First-principles data

Within PET-MAD-S 1.6 (machine-learned potential), thorium silicide (Th₂Si) (I4/mcm, #140) is found to have a formation energy from the elements of -0.6 eV per atom.

intermetallic RhCu₃ (R3̄m, #166) was studied in PET-OMat-S (machine-learned potential), where its formation energy from the elements equals 0.0 eV per atom.

CuSb₂GaSe₅ (P3m1, #156) was studied in PBE+D3(BJ), where its formation energy from the elements equals -0.3 eV per atom.

Within PBE, SnSi₃C₂Ge₂ (P3m1, #156) is found to have a formation energy from the elements of 0.2 eV per atom.

Within PBE, intermetallic NaCr₄Bi₁₂ (Immm, #71) is found to have a formation energy from the elements of 0.2 eV per atom.

Within LDA, RhFe (Cmmm) is found to have a formation energy from the elements of 0.2 eV per atom.

Ti₂Mo₂CN₃ (P3m1, #156) was studied in PET-OMat-S (machine-learned potential), where its formation energy from the elements equals -0.8 eV per atom.

intermetallic Sc₃La (Fm3̄m, #225) was studied in PET-MAD-S 1.6 (machine-learned potential), where its formation energy from the elements equals 0.1 eV per atom.

Within rSCAN, zirconium niobium silicide (ZrNbSi₂) (Pm, #6) (remark: doubtful: it includes the strain energy of another functional's geometry) is found to have a formation energy from the elements of -0.8 eV per atom.

intermetallic Fe₃Co₂Mn (P4/mmm, #123) was studied in PET-OMat-S (machine-learned potential), where its formation energy from the elements equals 0.0 eV per atom.

In₇As₆Sb (I4̄m2, #119) was studied in PET-OMAD-S (machine-learned potential), where its formation energy from the elements equals -0.2 eV per atom.

Ho₂Mn₂O₇ pyrochlore was studied in PBE+U, where its formation energy from the elements equals -2.9 eV per atom.